DFT results

When Ag1 Au1 Pt2 W2 (Imma, #74) is calculated with HSE, the density of electronic states g(E) within roughly 0.4 eV on either side of the Fermi level is 0.334 states/eV per atom.
When a neutral Mo vacancy in W7Mo (R-3m) (32-atom cell) is calculated with GGA-PBEsol (remark: doubtful), the density of electronic states g(E) within roughly 0.4 eV on either side of the Fermi level is 0.468 states/eV per atom.